Calculated properties

Q: What does r2SCAN give for orthorhombic B2Cu2S3 (space group Cmcm, orthorhombic)?
A: The atomic volume is 13.5 Å³/atom.

Task: estimate the r2SCAN+U result for cubic AcFeO3 (space group Pm-3m, cubic).
Answer: crystal density 8.71 g/cc and energy relative to competing phases 9 meV atom⁻¹

Task: estimate the r2SCAN+rVV10 result for rhombohedral InPb8Rb5 (space group R-3m, rhombohedral).
Answer: calculated band-gap energy 0.24 eV

Q: What does HSE06 give for NaCuSe (space group F-43m)?
A: The calculated band-gap energy is 1.23 eV.

Q: What does r2SCAN+rVV10 give for monoclinic Cl5RbTl4 (space group C2/m, monoclinic)?
A: The atomic volume is 33.9 Å³/atom.

Task: estimate the r2SCAN result for hexagonal NaNi2O6Sr (space group P-6m2, hexagonal) (remark: the magnetic order is undecided).
Answer: maximum local magnetic moment 0.21 μ_B, μ_0M_s 0.10 T, abs(P(EF)) 100 % and energy change from FM to the most stable non-FM ordering 0.0 meV per magnetic atom

Q: What does r2SCAN+rVV10 give for Cu3O4 (space group C2/m)?
A: The ΔHf is -0.66 eV per atom.

Task: estimate the PBEsol+DMFT at 600 K result for trigonal Cl6MoTi (space group P312, trigonal) (double counting: following, kelvin: 600).
Answer: relative spectral weight of the magnetic ions at the poorer edge of that gap 77 %

Q: What does r2SCAN give for orthorhombic In4LaPt (space group Cmcm, orthorhombic)?
A: The atomic volume is 24.1 Å³/atom.

Task: estimate the r2SCAN result for tetragonal IrMgO6Sr2 (space group I4/m, tetragonal).
Answer: crystal density 6.62 g/cc and E_coh 5.27 eV per atom

Q: What does r2SCAN+U give for Lu5Cr3O12 (space group P1) (remark: the magnetic order is undecided)?
A: The net magnetization is 0.45 μB per atom.

Task: estimate the r2SCAN result for LiYbSb (space group Pnma).
Answer: bulk modulus B0 40 GPa